Calculated properties

| Formula | Space group | System | Functional | Calculated band gap [eV] |
|---|---|---|---|---|
| As2 Na2 Th1 | P$\bar{3}$m1 | +2.4% biaxial strain in the (11-20) plane | HSE06 | 1.67 |
| indium niobate | P2$_{1}$/c | - | HSE06 | 3.52 |
| Al2 As3 P1 Sr3 | C2 | +2.4% uniaxial strain along [100] | r2SCANh | 1.98 |
| Cd2 S4 Si1 | I$\bar{4}$2m | +3% uniaxial strain along [100], other dimensions held | HSE06 | 3.04 |
| Al1 As4 Ga1 In1 Y1 | Pm | - | HSE06 | 1.23 |
| Ga1 O6 Sc3 | P$\bar{3}$m1 | - | GW (G0W0@HSE06) | 4.66 |
| PtCu | Pmmn | on the lattice of PtPd | rMS-RPBEl | 0.00 |
| N8 Si1 Sn5 | Pm | - | DD-RSH-CAM | 2.16 |
| P1 Sc1 Y2 | R$\bar{3}$m | - | HISS+SOC | 0.00 |
| TiAgAu | I4mm | on the lattice of TiPtAu | rev-vdW-DF2 | 0.00 |
| La2 O3 Y1 | P$\bar{3}$m1 | - | TM | 0.00 |
| Mg1 Se6 Zn5 | P3m1 | - | GW (G0W0@HSE06) | 3.05 |
| Hg2 Mg4 Se1 Te5 | P3m1 | -0.8% uniaxial strain along [11-20] | GW (G0W0@r2SCAN) | 0.77 |
| Al1 As1 H1 Na1 | P6$_{3}$mc | at 12 GPa | PBE0 | 3.21 |
| Cd1 Hg1 S5 Zn3 | R3m | - | SG4 | 0.85 |
| La1 Nb2 O8 Sc1 | I$\bar{4}$ | - | evGW0@r2SCAN | 5.70 |